Simulation summary

Within r²SCAN, Y23AgAl8O48 (P1) (gap: HSE06, wavelength: 589, thickness: 500) is found to have a computed EP at the smallest direct gap of 0.03 eV. Within G₀W₀@r2SCAN, ZnSbO3F (Cm) is found to have a computed G₀W₀ quasiparticle band gap of 3.70 eV. The (100) surface of Ti3TaOs5Ge (P21/m) was studied in r²SCAN, where its surface energy equals 2.9 J/m². La₄Cu₂Te₃ (Cmc2₁, #36) was studied in r²SCAN, where its crystal density equals 6.57 g cm⁻³, its E_compound − E_competing phases equals 15 meV per atom, its E_coh per atom equals 4.64 eV atom⁻¹ and its density of states at the Fermi level equals 0.55 per eV per atom. Within HSE, ordered In₁.₅Ga₀.₅O₃ (Ia-3, #206) is found to have a computed minimum direct band gap of 2.87 eV, a computed energy gap including spin-orbit interaction of 2.79 eV, a crystal density of 6.94 g cm⁻³ and an E_compound − E_competing phases of 45 meV per atom. Within r²SCAN, La₂Pd₂Sn (P4/mbm, #127) is found to have a crystal density of 8.17 g cm⁻³, an E_coh per atom of 4.82 eV atom⁻¹ and a density of states at the Fermi level of 0.516 per eV per atom. Within r²SCAN, NiHg₂O (R3m, #160) is found to have a volume of 17 Å³ per atom. Within r²SCAN, InGaN2 (Pna21) is found to have a r2SCAN-calculated ε_inf of 6.57.